Computed values

Ga-site Sb in free-standing GaSe single layer
functional: HSE06
remark: such values missed their lab check
transition level above valence band (+2/+1): 0.29 eV
transition level below conduction band (+2/+1): 2.56 eV
transition level relative to the vacuum level (+2/+1): -6.02 eV
transition level above valence band (+1/0): 0.83 eV
transition level below conduction band (+1/0): 2.01 eV
transition level relative to the vacuum level (+1/0): -5.48 eV

4H-SiC (P63mc), interstitial F next to interstitial O, 4H polytype, charge -1, Cs symmetry, local vibrational mode: the only one, an asymmetric C-O-Si stretch
functional: r2SCAN
isotope shift of the harmonic wavenumber (¹⁸O in place of ¹⁶O at the defect's O): -36.2 cm-1
isotope shift of the harmonic wavenumber (¹³C in place of ¹²C at a C 1.43 Å from the defect's O): -15.7 cm-1